Computed values

Formula	Space group	Case	Theory	Remark	Result
AgBSe2	-	(110) film, about 8 Å thick (on the ordered crystal's own axes), with Te for the outermost Se	DFT-HSE06	-	electron affinity 3.58 eV
Al3InGe4O14	R-3m	-	DFT-HSE06	-	computed band gap 4.03 eV
AlIr₂Mo	P4/mmm	-	DFT-r2SCAN	-	lattice constant a 2.836 Å; lattice constant c 7.005 Å; density 14.95 g/cm³; mean distance to the nearest neighbour 2.622 Å; shortest distance between two atoms 2.580 Å
SmPdZn	P-62m	-	optPBE-vdW	-	energy of formation -0.68 eV per atom
La3Pd2CuAl3	P-62m	-	BLYP	-	density of states within about 0.2 eV of the Fermi level 0.600 states/eV per atom
AuMnLa₂N	P4/mmm	neutral Va_{La}, vs. pure elements, 30 atoms/cell	DFT-PBEsol	doubtful	defect formation energy 2.86 eV
Ta2NbWC2	P3m1	(11-20) surface, 9.3 Å film	DFT-r2SCAN	-	density of states within about 0.2 eV of the Fermi level 0.605 states/eV per atom
LiCrBr4	P2/m	-	rVV10	-	hole mass (harmonic mean over directions) 1.373 m_e; shear modulus (Hill average) 12.39 GPa; Young's modulus (Hill average) 31.35 GPa; largest spin moment on one atom 2.888 μB; Poisson's ratio (Hill average) 0.265
Sn3GeS4Se4	-	sheet	DFT-r2SCAN	-	electron affinity 5.45 eV
Hf6ZrCN6	Cm	S substituting for N (site 2 of 6), 1 in 18	DFT-PBEsol	-	density of states within about 0.4 eV of the Fermi level 0.285 states/eV per atom
Ta5Rh4Pt	P4/mmm	(110) surface, 6.0 Å film	DFT-PBEsol	-	work function 4.55 eV
zinc-blende InAs	F-43m	Na substituting for In, 1 in 16	DFT (LDA)	doubtful: it includes the strain energy of another functional's geometry	substitution energy 1.74 eV
AuCu₈	Immm	-	PET-OMAD-S (machine-learned potential)	-	volume 12.1 Å³ per atom
Hf3Pd2In3	P-62m	(10-10) surface, 19.3 Å film	DFT-r2SCAN	-	surface energy 1.72 J/m²
Au₂Ba₈P	C2/m	-	r²SCAN+D3(BJ)-ATM	doubtful: it includes the strain energy of another functional's geometry	energy of formation -0.53 eV per atom
YScSb2	P-3m1	neutral Sc vacancy, 36-atom cell, from the pure elements	DFT-HSE06	doubtful: it includes the strain energy of another functional's geometry	defect formation energy 4.76 eV